We ran r²SCAN+SOC on the (100) surface of Ba2TaAs3 (Cmcm) (19.2 Å film) (remark: doubtful: it includes the strain energy of another functional's geometry) and found that its surface energy is 0.6 J/m2.
We ran LDA on Ti₂GaC(11-20) (R-3m, rhombohedral) (thickness t = 7.6 Å) (remark: doubtful: it includes the strain energy of another functional's geometry) and found that its surface energy is 2.8 J/m2.
When CsTlTeSe₂(001) (C2/m, monoclinic) (thickness t = 9.0 Å) is calculated with MS1 (remark: doubtful: it includes the strain energy of another functional's geometry), the surface energy is 0.1 J/m2.
We ran r²SCAN on the (100) surface of LaZnSi (I-4m2) (8.5 Å film) and found that its surface energy is 1.3 J/m2.
We ran PBEsol on RuCuAl₃(110) (I4mm, tetragonal) (thickness t = 8.8 Å) and found that its surface energy is 1.4 J/m2.
When Pt₅Al(010) (Cmmm, orthorhombic) (thickness t = 11.7 Å) is calculated with PBEsol, the surface energy is 2.0 J/m2.
We ran r²SCAN+rVV10 on FePdSb₄(010) (P2₁/c, monoclinic) (thickness t = 12.7 Å) (remark: doubtful: it includes the strain energy of another functional's geometry) and found that its surface energy is 0.8 J/m2.
We ran HISS on TiCo₂Al(100) (Imm2, orthorhombic) (thickness t = 9.2 Å) (remark: doubtful: it includes the strain energy of another functional's geometry) and found that its surface energy is 2.7 J/m2.
We ran HSEsol on Nb(111) (Fd-3m, cubic) (thickness t = 11.0 Å) (remark: doubtful: it includes the strain energy of another functional's geometry) and found that its surface energy is 2.7 J/m2. In the lab, Nb (Im-3m) shows a mean surface energy of 2.1 J/m² (high temperature, near melting point).
We ran r²SCAN on Y₈Ti(100) (I4/mmm, tetragonal) (thickness t = 10.4 Å) and found that its surface energy is 1.1 J/m2.
We ran LDA on Li₄SrAs₂(11-20) (R-3m, rhombohedral) (thickness t = 6.6 Å) and found that its surface energy is 1.0 J/m2.
We ran r²SCAN+SOC on TiSe₂(001) (Fd-3m, cubic) (thickness t = 5.0 Å) (remark: doubtful: it includes the strain energy of another functional's geometry) and found that its surface energy is 0.4 J/m2.
We ran PBEsol on Hf₃NbCN₂(010) (Imm2, orthorhombic) (thickness t = 6.8 Å) and found that its surface energy is 1.7 J/m2.
When the (111) surface of K2GeF6 (Fm-3m) (14.2 Å film) is calculated with PBEsol+D3(BJ) (remark: doubtful: it includes the strain energy of another functional's geometry), the surface energy is 0.2 J/m2.
When Ra₂SrPtO₆(110) (Fm-3m, cubic) (thickness t = 6.1 Å) is calculated with mBEEF (remark: doubtful: it includes the strain energy of another functional's geometry), the surface energy is 0.9 J/m2.
We ran LDA on the (11-20) surface of SrCaNi3 (P3m1) (8.0 Å film) (remark: doubtful: it includes the strain energy of another functional's geometry) and found that its surface energy is 1.1 J/m2.
When the (100) surface of K2CdSbH (P21/m) (14.1 Å film) is calculated with PET-OMat-S (machine-learned potential), the surface energy is 0.1 J/m2.
We ran PBEsol on CuInSn(110) (F-43m, cubic) (thickness t = 13.4 Å) and found that its surface energy is 0.7 J/m2.
We ran EAM (force field) on Co₃NiCu₂(11-20) (P-6m2, hexagonal) (thickness t = 6.2 Å) and found that its surface energy is 2.0 J/m2.
We ran HSE06 on Nb₂MoCo(110) (Fm-3m, cubic) (thickness t = 8.8 Å) (remark: doubtful: it includes the strain energy of another functional's geometry) and found that its surface energy is 2.6 J/m2.
When the (110) surface of MgMo4Ir5 (P4/mmm) (3.9 Å film) is calculated with HSE03 (remark: doubtful: it includes the strain energy of another functional's geometry), the surface energy is 3.0 J/m2.
When Na₂ThAg₂Se₄(001) (C2/m, monoclinic) (thickness t = 20.8 Å) is calculated with PBEsol, the surface energy is 0.2 J/m2.
When NbCu₂(101) (I4/mmm, tetragonal) (thickness t = 10.5 Å) is calculated with HSE12s (remark: doubtful: it includes the strain energy of another functional's geometry), the surface energy is 1.9 J/m2.
We ran SevenNet-l3i5 (machine-learned potential) on the (0001) surface of TaPd3 (P63/mmc) (11.5 Å film) and found that its surface energy is 1.1 J/m2.